GaB3As2PSb (Cm, monoclinic) by HSE12s => calculated energy band gap 0.40 eV